Ag₂In₄BiSbSe₄ (C222) was studied in r2SCAN, where its heat of formation equals -0.36 eV per atom.

Within HSE06, FePTe (P21/c) is found to have a computed VBM–CBM gap of 1.89 eV.

Within PBEsol, MnCu3Zn4 (P4/mmm) (-0.75% biaxial strain in the (100) plane) is found to have a net magnetic moment μ of 0.33 Bohr magnetons per atom.

Within MS0, TlFeCl6 (R-3) is found to have a computed VBM–CBM gap of 0.94 eV.